Calculated properties

We ran r2SCAN+rVV10 on the reaction Hf(NEtMe)4 → Hf(NEtMe)3* + NEtMe* (Hf(NEtMe)4 = tetrakis(ethylmethylamido)hafnium) at a full inhibitor layer of pyridine (bound by pyridine → pyridine*; 2.5 per nm²) on pristine Ru(0001) (simulation cell cross-section 1.57 nm²) (remark: an unconfirmed saddle; the inhibitors move aside, over an unknown barrier) and found that its reacting Hf-N distance at the transition state is 3.08 Å and its reacting N-Ru distance at the transition state is 2.12 Å.
We ran r2SCAN+rVV10 on the reaction Hf(NMe2)4 → Hf(NMe2)3* + NMe2* (Hf(NMe2)4 = tetrakis(dimethylamido)hafnium) at a full inhibitor layer of acetylacetone (enol) (bound by Hacac → C5H7O2* + ½ H2; 2.7 per nm²) on bare W(110) (1.48 nm² cell) (remark: an unconfirmed saddle; the inhibitors move aside, over an unknown barrier) and found that its reacting Hf-N distance at the transition state is 2.99 Å and its reacting N-W distance at the transition state is 2.19 Å.
We ran r2SCAN+rVV10 on the reaction N-H* + HfI4 → N-HfI3* + HI at a full inhibitor layer of acetic acid (bound by AcOH + NH2* → C2H3O2* + NH3; 4.3 per nm²), less one molecule per cell, on a-Si3N4 with 4.3 NH2/nm² and 4.3 NH/nm² (simulation cell cross-section 1.16 nm²) (remark: one patch of a glass that a learned potential made; the slab has a lower form) and found that its reacting Hf-N distance at the transition state is 2.08 Å, its reacting N-H distance at the transition state is 1.70 Å, its reacting Hf-I distance at the transition state is 3.77 Å and its reacting H-I distance at the transition state is 1.72 Å.
When the reaction Hf(NEtMe)4 → Hf(NEtMe)3* + NEtMe* (Hf(NEtMe)4 = tetrakis(ethylmethylamido)hafnium) at a full inhibitor layer of acetic acid (bound by AcOH → C2H3O2* + ½ H2; 6.7 per nm²), less one molecule per cell, on bare Cu(111) (1.48 nm² cell) is calculated with r2SCAN+rVV10 (remark: the inhibitors move aside, over an unknown barrier), the reacting Hf-N distance at the transition state is 3.03 Å and the reacting N-Cu distance at the transition state is 3.07 Å.